Computed values

SnIn4S4 [Pa-3, no. 205], (1 0 0) surface by r²SCAN => E_surf 0.57 J/m²
Mg2SrLi2 [R-3m, no. 166], (01-12) surface by r²SCAN (remark: perhaps lowered by a distortion) => E_surf 0.54 J/m²
Sc2GeO5 [C2/c, no. 15], (0 2 3) surface by r2SCAN+rVV10 => E_surf 1.33 J/m²
As2Se3 [P21/c, no. 14], (0 1 0) surface by r2SCAN+rVV10 => E_surf 0.18 J/m²